DFT results

## CdO, (110) film, about 9 Å thick, with Mg for the outermost Cd
HSE06@PBE results
electron affinity: 4.38 eV